| compound | space group | case | functional | work function [eV] |
|---|---|---|---|---|
| (100)-oriented BaIrPdIn$_{2}$ surface | P4/nmm | film thickness 7.0 Å | vdW-DF2 | 4.0 |
| (101)-oriented Hf$_{4}$AlP surface | P4/mcc | film thickness 6.1 Å | DFT (r2SCAN) | 3.6 |